Computed values

formula; symmetry; system; functional; result
YAl2; Fd-3m; +1% biaxial strain in the (001) plane; PET-MAD-S 1.6 (machine-learned potential); "energy relative to the unstrained cell 2.164 meV/atom; mean in-plane stress, positive in tension 1.708 GPa"
Sn3PO4F3; R3; +1.6% uniaxial strain along [1-100]; MACE-MPA-0 (machine-learned potential); "energy relative to the unstrained cell 0.305 meV/atom; uniaxial stress, positive in tension 0.322 GPa"
Sc3BSn; Pm-3m; +1% uniaxial strain along [111]; PBEsol; "energy relative to the unstrained cell 0.846 meV/atom; uniaxial stress, positive in tension 1.486 GPa"
GeSi4C4Sn; P3m1; biaxially strained by -1% in the (10-10) plane; MACE-MPA-0 (machine-learned potential); "energy relative to the unstrained cell 1.939 meV/atom; mean in-plane stress, positive in tension -2.375 GPa"
GeSiO4; I-4; -2% biaxial strain in the (001) plane; PBEsol; "energy relative to the unstrained cell 1.737 meV/atom; mean in-plane stress, positive in tension -0.723 GPa"
Al2BN3; -; sheet, +1% biaxial strain in its plane; PBE; "energy relative to the unstrained cell 5.069 meV/atom; mean in-plane stress, positive in tension 2.340 N/m"
Ca2TiSiO6; P4/mmm; -0.5% [110] uniaxial strain; rigid-ion Morse (force field); "energy relative to the unstrained cell 0.238 meV/atom; uniaxial stress, positive in tension -1.467 GPa"
Cs2Tl2Br3Cl3; Fmm2; +1.6% uniaxial strain along [010]; PBEsol; "energy relative to the unstrained cell 0.839 meV/atom; uniaxial stress, positive in tension 0.509 GPa"